Within DFT-PBEsol, Al5P4Sb in R3m is found to have a density of states within about 0.2 eV of the Fermi energy of 0.054 states/eV per atom, a Voigt–Reuss–Hill shear modulus of 38.08 GPa, an isotropic Young's modulus in the Voigt–Reuss–Hill (VRH) scheme of 97.98 GPa, an elastic modulus C11 of 131.0 GPa, an elastic modulus C12 of 50.91 GPa and an elastic modulus C13 of 43.47 GPa. zinc-blende CdSe (+1.5% uniaxial deformation along [110]) was studied in bond-order (force field), where its min. optical phonon freq. at Γ (imag. as negative) equals 224.8 1/cm. Ba2ScBiO6 in R-3 was studied in DFT (r2SCAN) (remark: doubtful), where its min. optical phonon freq. at Γ (imag. as negative) equals 34.37 1/cm, its average ε∞ equals 4.638 and its directionally averaged long-wavelength refractive index equals 2.154. Cs₂Na₂HgAs₂ in R-3m was studied in DFT (r2SCAN), where its calculated smallest direct gap equals 1.043 eV. Within DFT (LDA), Hf₂PtSi₂ in Immm is found to have an average volume per atom of 16 Å^3/atom. Al4NAs2P in R3m was studied in GFN1-xTB (tight binding), where its Voigt–Reuss–Hill shear modulus equals 29.16 GPa, its isotropic Young's modulus in the Voigt–Reuss–Hill (VRH) scheme equals 77.02 GPa, its elastic modulus C11 equals 120.0 GPa, its elastic modulus C12 equals 54.80 GPa, its elastic modulus C13 equals 41.50 GPa and its elastic modulus C33 equals 129.1 GPa. Within DFT (r2SCAN), Pt3Cd in Pm-3m is found to have a unit-cell edge length a of 4.004 Å, a theoretical density of 18.05 g/cm3, an average nearest-neighbor distance ⟨dNN⟩ of 2.831 Å, a shortest Pt–neighbor distance in the first coordination shell of 2.831 Å and a maximum first-shell bond length around platinum of 2.831 Å. As measured, it has a = 3.977 Å (α', ordered Cu3Au type). NaRb₂TlCl₆ in R-3 was studied in r²SCAN+SOC (remark: doubtful), where its harmonic average of the effective mass of holes over crystal directions equals 1.923 mₑ. Within DFT-PBEsol, TiSi in Cmcm (remark: without LO-TO splitting) is found to have a highest phonon wavenumber at q = 0 (without LO–TO splitting) of 462 1/cm. Within DFT-PBEsol, Ca₂PtO₄ in Cmmm is found to have a formation energy of -2.1 eV per atom. Within hybrid DFT (HSE06), Cs2PbCl2At2 in I4/mmm is found to have a calculated smallest direct gap of 3.066 eV. CsRbPdCl₄ in Pmmm was studied in r²SCAN+SOC, where its formation energy equals -1.6 eV per atom. Within DFT (LDA), LiYS₂ in I4₁/amd (remark: without LO-TO splitting) is found to have a highest phonon wavenumber at q = 0 (without LO–TO splitting) of 301 1/cm. Within PBEsol+SOC, RhPt2Sn in P4/mmm is found to have a density of states within about 0.2 eV of the Fermi energy of 0.620 states/eV per atom. Within DFT (r2SCAN), Ir₂CuZn in C2/m (remark: without LO-TO splitting) is found to have a highest phonon wavenumber at q = 0 (without LO–TO splitting) of 252 1/cm. Within vdW-DF-C09, NaIBr₆ in R-3 (remark: doubtful) is found to have a CBM effective mass of 1.38 mₑ.